Cl substituting for Ni at the metastable form of the coincidence interface of Si-terminated NiSi2(111) with O-terminated α-quartz SiO2(0001), one solute atom per 0.88 nm², matched at 7:4 surface cells, rotated by 19.1°, SiO2 strained by 2.4% and 2.4%
functional: DFT-r2SCAN
remark: this method missed its lab check; an idealized interface, with no sites tried inside the SiO2; the partner has distorted; the clean interface may be only metastable; a lower, rearranged form isn't counted; the fracture surfaces are metastable; the conductor would break within itself first; the bare oxygen-rich face may have a lower form
change in ideal work of separation per segregant atom, Rice-Wang thermodynamic model, segregant on the NiSi$_2$ fracture surface (negative if embrittling): -1.51 eV
ΔW$_{sep}$/A, solute on the NiSi$_2$ fracture surface: -0.28 J/m2

N-decorated (21$\bar{3}$1) twin boundary in hcp Ru, one solute atom per 0.93 nm²
functional: DFT-PBEsol
remark: only its sign in r2SCAN was checked against measurements
Rice-Wang embrittlement energy per solute atom, signed negative for embrittlers and positive for cohesion enhancers, solute at its lowest-energy site on either fracture surface: -1.27 eV